PBE predicts that half-Heusler ScAuSn (F-43m) (-1.5% uniaxial strain along [001]) has an energy relative to the unstrained structure of 1.429 meV per atom and a σ_uniaxial (tensile > 0) of -1.335 GPa.

PBE+D3(BJ) gives AlGaSe2Te (R3m) a mean density of states in a window of roughly ±0.2 eV centred on EF of 0.252 states/eV per atom.

PBEsol predicts that CdCuB4H16 (Cmm2) has a density ρ of 2.217 g/cc, a mean nearest-neighbour distance of 1.291 angstrom, a lattice parameter a of 7.553 angstrom, a b-axis lattice constant of 8.043 angstrom, a lattice constant c of 5.803 angstrom and a Cu-site bond length averaged over the 12 nearest neighbours of 2.117 angstrom.

PBEsol predicts that Zn2As2O7 (C2/m) has a computed band gap of 1.70 eV.

SevenNet-0 (machine-learned potential) gives ScYO3 (R-3) a bulk modulus of 153 GPa.

PBE0@PBE predicts that Cd2MgS2Se (P3m1) has a computed band gap of 2.59 eV.

PBE gives CdMgSSe (P3m1) a density ρ of 3.896 g/cc, a mean nearest-neighbour distance of 2.545 angstrom, a lattice parameter a of 4.219 angstrom, a lattice constant c of 13.70 angstrom and a Mg-site bond length averaged over the 4 nearest neighbours of 2.547 angstrom.

rVV10 gives GaScBN3 (Amm2) a computed band gap of 0.85 eV.

PBE gives Sc3MnGe3 (Pnma) a volume per atom of 18.3 Å^3/atom.

LDA gives PdNi3Si4 (Pm) a mean density of states in a window of roughly ±0.2 eV centred on EF of 0.307 states/eV per atom.

PBE+D3(BJ) gives ZnSiN2 (P-6m2) a mean density of states in a window of roughly ±0.2 eV centred on EF of 0.385 states/eV per atom and an average electron speed at the Fermi level of 3.498 10⁵ m/s.

PBEsol predicts that CoPd (P3m1) (uniaxial [1-100] strain of -0.75%) has a magnetic moment per atom of 1.07 μB/atom. As measured, unstrained CoPd (Fm-3m) has a saturation moment per atom of 1.16 μB (extrapolated to 0 K and infinite field, magnetic induction).

GW (G₀W₀@PBE) gives PbGe3Se4 (Pm) a computed smallest valence-to-conduction band gap at the same k-point of 1.219 eV.

PBE predicts that delta′-NbN has a lattice parameter a of 2.982 angstrom, a lattice constant c of 5.566 angstrom, a density ρ of 8.282 g/cc, a mean nearest-neighbour distance of 2.214 angstrom and a min. NN distance for Nb of 2.214 angstrom. In the lab, it shows a = 2.965, c = 5.535 Å (δ', hexagonal). In the lab, NbN (δ, cubic, B1 (rock-salt), Fm-3m) shows a density of 8.47 g/cm³ (calculated from X-ray lattice constants).

revPBE gives FeCo2PtB4 (Pm) (remark: doubtful: it includes the strain energy of another functional's geometry) a formation energy of -0.20 eV/atom.

PET-OMat-S (machine-learned potential) predicts that SrAgOF (P4/nmm) has a volume per atom of 16.0 Å^3/atom.

PBE predicts that Cu3SSe2 (Cmcm) (remark: without LO-TO splitting) has a highest Γ-point phonon frequency of 289 cm^-1.

RPBE+D3 predicts that Ga2AlBN2As2 (P3m1) has a volume per atom of 15.0 Å^3/atom.

r2SCAN predicts that K2Ag2GeSe4 (Fddd) (remark: without LO-TO splitting) has a highest Γ-point phonon frequency of 284 cm^-1.

PBE gives MoWO6 (P4/mmm) ((001) in-plane biaxial strain of +0.5%) a strain along the (001) plane normal of -0.076 %.

PBE gives BaPbSn2O6 (Amm2) a volume per atom of 14.5 Å^3/atom.

r2SCAN+D3(BJ)-ATM gives VPtSSe3 (P3m1) a mean density of states in a window of roughly ±0.2 eV centred on EF of 0.452 states/eV per atom, a spin polarisation near the Fermi level of 75.10 % and a maximum local spin moment of 1.460 Bohr magnetons.

LDA gives MgZnO2 (Pmc21) (+0.8% uniaxial strain along [100]) a computed band gap of 2.05 eV. Measurements on Mg0.5Zn0.5O (alloy) find a band gap of 4.5 eV (film, metastable solid solution).

LDA predicts that CaCdS2O8 (Amm2) (remark: doubtful) has a directionally averaged hole effective mass (harmonic mean) of 3.323 m_e.